| Crystal | Symmetry | Case | Functional | Net f spin on the atom (in its PAW sphere) [electrons] |
|---|---|---|---|---|
| ZrHfO₄ | Pc | N(O)–N(O), polar orthorhombic phase, Hf and Zr in alternate (001) planes, charge +3, spin 1/2, on the O site with 2 Hf and 1 Zr at a mean 2.11 Å and the O site with 2 Hf and 2 Zr at a mean 2.19 Å, about C1 symmetry, nucleus: Zr with 5 O at 1.97 to 2.20 Å and 2 N at 2.26 to 2.42 Å, 2.42 Å from the atom with the most spin | hybrid DFT (HSE06) | 0.002 |